Simulation summary

1. FeGa3 (space group P42/mnm), gallium-site rhodium (2-fold site), 1 in every 24 substituted: GGA-PBEsol substitution energy E_sub 1.45 eV
2. Ti3Al2 (space group R-3m), titanium-site tantalum (next to 6 Al and 8 Ti), 1 in every 21 substituted: r²SCAN substitution energy E_sub 0.45 eV
3. Mg2Co2Ge (space group C2/m), germanium-site silicon, 1 in every 6 substituted: GGA-PBEsol substitution energy E_sub -0.46 eV
4. ZrIBr2 (space group Cmcm), bromine-site selenium, 1 in every 16 substituted: HSE06+D3(BJ) substitution energy E_sub 0.32 eV
5. Cr4ZnC2P (space group P-6m2), Cd substituting for Zn, 1 in 4: PET-OMat-S (machine-learned potential) substitution energy E_sub 0.41 eV
6. MgZn3S4 (space group I-42m), sulfur-site antimony, 1 in every 16 substituted: r²SCAN (remark: doubtful) substitution energy E_sub 3.54 eV
7. VTa2NbC4 (space group R-3m), niobium-site chromium, 1 in every 4 substituted: r2SCAN+rVV10 (remark: doubtful: the cells may be in different spin or electronic states, so their differences needn't come from the stated change) substitution energy E_sub 1.47 eV
8. TaMo6 (space group R-3), tantalum-site niobium, 1 in every 5 substituted: r2SCAN+rVV10+SOC (remark: doubtful: it includes the strain energy of another functional's geometry) substitution energy E_sub 0.11 eV
9. Sc4PAsSb2 (space group P2/m), arsenic-site tellurium, 1 in every 4 substituted: r2SCAN+SOC (remark: doubtful: it includes the strain energy of another functional's geometry) substitution energy E_sub 0.40 eV
10. RuCu4Al10 (space group I4/mmm), aluminum-site cadmium (site 1 of 3), 1 in every 20 substituted: HSE substitution energy E_sub 0.74 eV
11. In6PAs2Sb3 (space group P3m1), arsenic-site germanium (site 2 of 2), 1 in every 6 substituted: GGA-PBEsol substitution energy E_sub 0.87 eV
12. Mg6Si2N (space group Fm-3m), magnesium-site cadmium, 1 in every 48 substituted: HSE (remark: doubtful: it includes the strain energy of another functional's geometry) substitution energy E_sub 0.93 eV
13. r-TiAl2, titanium-site tantalum, 1 in every 8 substituted: r²SCAN substitution energy E_sub 0.54 eV
14. PdNb2S6 (space group C2/m), sulfur-site chlorine (site 1 of 3), 1 in every 18 substituted: PET-OMAD-S (machine-learned potential) (remark: doubtful: it includes the strain energy of another functional's geometry) substitution energy E_sub -0.32 eV
15. Hf2PtNiSi2 (space group R3m), platinum-site gold, 1 in every 4 substituted: GGA-PBEsol substitution energy E_sub 1.99 eV
16. Rb2Mo3As3 (space group P-6m2), rubidium-site cesium (site 1 of 2), 1 in every 8 substituted: GGA-PBEsol substitution energy E_sub -0.12 eV
17. Mn2Pd4SnSb (space group R-3m), antimony-site cadmium, 1 in every 4 substituted: r2SCAN+rVV10 substitution energy E_sub -0.10 eV
18. Ba3Mg2Cu2Sb4 (space group P-3m1), antimony-site tin (4-fold site), 1 in every 16 substituted: r²SCAN substitution energy E_sub 1.65 eV
19. NaH2S2O4 (space group C2), sulfur-site selenium (2-fold site), 1 in every 8 substituted: PET-OMat-S (machine-learned potential) substitution energy E_sub 0.16 eV
20. Au6Cu5 (space group Immm), gold-site zinc (next to 5 Au and 6 Cu), 1 in every 18 substituted: r2SCAN+SOC (remark: doubtful: it includes the strain energy of another functional's geometry) substitution energy E_sub -0.18 eV
21. Sr5Ga2Bi (space group Fmmm), gallium-site zinc, 1 in every 8 substituted: HSE substitution energy E_sub 0.53 eV
22. SrAu2Ga2 (space group Cmme), gallium-site germanium (5-fold site), 1 in every 12 substituted: HSE substitution energy E_sub 0.15 eV
23. D022 VAl3, aluminum-site tantalum (site 2 of 2), 1 in every 27 substituted: PET-OMAD-S (machine-learned potential) substitution energy E_sub 1.06 eV
24. thortveitite-type Sc2Ge2O7 (space group C2/m), scandium-site yttrium, 1 in every 6 substituted: r2SCAN+rVV10 substitution energy E_sub -0.69 eV
25. Ca2PtNiN (space group P4/mmm), platinum-site tin, 1 in every 6 substituted: rev-vdW-DF2 (remark: doubtful: it includes the strain energy of another functional's geometry) substitution energy E_sub 0.96 eV
26. CaPt5Sb (space group P-1), antimony-site indium, 1 in every 6 substituted: r²SCAN (remark: doubtful: it includes the strain energy of another functional's geometry) substitution energy E_sub 0.16 eV
27. In7GaP8 (space group Cm), phosphorus-site arsenic (site 5 of 8), 1 in every 16 substituted: DFT-LDA (remark: doubtful: it includes the strain energy of another functional's geometry) substitution energy E_sub 0.06 eV
28. naquite (FeSi), silicon-site molybdenum, 1 in every 16 substituted: DFT-LDA (remark: doubtful: it includes the strain energy of another functional's geometry) substitution energy E_sub 2.55 eV
29. rock salt ScSe (space group Fm-3m), scandium-site sodium, 1 in every 16 substituted: r2SCAN+SOC substitution energy E_sub -0.20 eV
30. Mg3HgS4 (space group Cmmm), As substituting for S (next to 2 Hg and 4 Mg), 1 in 16: optPBE-vdW (remark: doubtful: it includes the strain energy of another functional's geometry) substitution energy E_sub 2.49 eV
31. MgLaNi2P2 (space group P-3m1), Li substituting for Mg, 1 in 4: optPBE-vdW (remark: doubtful: it includes the strain energy of another functional's geometry) substitution energy E_sub -0.13 eV
32. skippenite (Bi2Se2Te) (space group R-3m), Ge substituting for Se, 1 in 14: PBEsol+D3(BJ) (remark: doubtful: it includes the strain energy of another functional's geometry) substitution energy E_sub 1.60 eV